Computed values

- xenotime YPO4 (#141): DFT (PBEsol) heat of formation -3.16 eV/atom
- NaPS2 (#160): RPA@r2SCAN heat of formation -0.48 eV/atom
- Mg2AuRh (#123): HSE06 hybrid DFT (remark: doubtful: it includes the strain energy of another functional's geometry) heat of formation -0.65 eV/atom
- Ca3MgO (#221): SevenNet-l3i5 (machine-learned potential) heat of formation -1.16 eV/atom